With r2SCANh, we obtain for BaI<sub>2</sub>O<sub>6</sub> (space group C2/c) a computed minimum direct band gap of 5.04 eV, a computed band gap in the presence of spin-orbit coupling of 4.92 eV, a crystal density of 4.84 g/cm³ and a decomposition energy ΔE<sub>d</sub> (compound minus competing phases) of -143 meV per atom. Measurements on it find a density of 5.23 g/cm³ (293 K).

Calculations on Ba3Y2O6 (space group I4/mmm) with HSE06 hybrid DFT yield a computed minimum direct band gap of 3.99 eV.

With HSE06 hybrid DFT, we obtain for Ta<sub>3</sub>NaO<sub>8</sub> (space group Ibam) a computed minimum direct band gap of 4.44 eV.

With HSE06 hybrid DFT, we obtain for UBaO<sub>4</sub> (space group Pbcm) a computed minimum direct band gap of 4.04 eV.